DFT results

Task: estimate the rev-vdW-DF2 result for SiH3(NiPr2) adsorbed on bare Ru(0001) (coverage 0.99 per nm², intact) (remark: at best metastable, as a reacted form is lower in r2SCAN+rVV10).
Answer: shortest H-Ru bond length between adsorbate and surface 2.01 Å